1. ZnPbTe$_{2}$ (#156): HISS+SOC computed band gap 0.6 eV
2. Ti2Sn3Se10 (C2/m): HSE06+D3(BJ) computed band gap 0.0 eV
3. diindium selenide(001) surface (#63), thickness t = 6.0 Å: HSE06 hybrid DFT computed band gap 0.0 eV
4. SnGeSSe3 (P21/m), sheet, 1 layer: r2SCAN+D3(BJ) computed band gap 0.6 eV
5. ScYN$_{2}$(110) surface (#141), thickness t = 13.3 Å: HSE06 hybrid DFT computed band gap 1.5 eV
6. sodium hyperoxide(110) surface (#205), thickness t = 7.7 Å: HSE06 hybrid DFT computed band gap 2.4 eV
7. Cu$_{2}$Pt$_{3}$W (#123): DFT (PBEsol) computed band gap 0.0 eV
8. strontium tungsten oxide, slab cut parallel to the (010) plane, ≈12-Å-thick layer, indices in the ordered crystal's lattice basis: r2SCAN meta-GGA computed band gap 4.3 eV